crystal, space group, system, functional, result
tetragonal AuHf2(001) surface, #139, "outermost layer half a layer of Au, subsurface Hf", DFT-r2SCAN, outer atoms move out from slab middle (Au) -0.21 Å
monoclinic Zn4MgY2(100) surface, #12, "outermost layer half a layer of Mg, subsurface Zn", DFT-r2SCAN, outer atoms move out from slab middle (Mg) -0.17 Å
hexagonal OsScGe(10-10) surface, #189, "outermost layer Sc, subsurface Ge", DFT-r2SCAN, outer atoms move out from slab middle (Sc) -0.12 Å
B8 aluminium arsenide(0001) surface, -, "outermost layer half a layer of As, subsurface Al", DFT-r2SCAN, outer atoms move out from slab middle (As) 0.11 Å
orthorhombic AlAuSm(100) surface, #62, "outermost layer Sm, subsurface Al", DFT-r2SCAN, outer atoms move out from slab middle (Sm) -0.30 Å
tetragonal Ag2TbSi2(001) surface, #139, "outermost layer half a layer of Ag, subsurface Si", DFT-r2SCAN, outer atoms move out from slab middle (Ag) -0.48 Å
orthorhombic CoCrSi(101) surface, #62, "outermost layer CrSi, subsurface Cr", DFT-r2SCAN, outer atoms move out from slab middle (Cr) -0.14 Å; outer atoms move out from slab middle (Si) 0.00 Å
olivine-type Mg2SiS4(100) surface, -, "outermost layer Mg, subsurface 2 S", DFT-r2SCAN, outer atoms move out from slab middle (Mg) -1.46 Å
monoclinic silver rhodanide(11-1) surface, -, "outermost layer S, subsurface AgC", DFT-r2SCAN, outer atoms move out from slab middle (S) -0.05 Å
monoclinic CuCaBaO3(11-1) surface, #12, "outermost layer Ca, subsurface 2 O", DFT-r2SCAN, outer atoms move out from slab middle (Ca) -0.37 Å
monoclinic lanthanum dititanate(001) surface, -, "outermost layer O, subsurface O, La, O, O and La", DFT-r2SCAN, outer atoms move out from slab middle (O) -0.13 Å
orthorhombic WGd2O6(010) surface, #19, "outermost layer Gd, subsurface O", DFT-r2SCAN, outer atoms move out from slab middle (Gd) -1.32 Å